Computed values

Crystal & System & Functional & Remark & Quadrupole coupling C_Q of ⁶⁷Zn [MHz] \\
\hline
amorphous InGaZnO4 (cooled at 270 K/ps) & Zn atom (bonded to 3 O; to 4 O without the defect; 3.97 Å from the defect) at interstitial H (charge -1; as a hydroxyl; nearest metals Zn at 2.5 Å, Ga at 2.8 Å, In at 2.9 Å, Zn at 3.0 Å and Ga at 3.1 Å) & LAK on r2SCAN geometries & such values missed their lab check; a learned potential made the glass; metals trap two of the electrons, and in HSE06 such forms are almost never as stable as charge +1; includes a lasting rearrangement of the glass & 42.2 \\